Ba6GaBiSb in P-6 was studied in WC, where its calculated band gap equals 0.00 eV.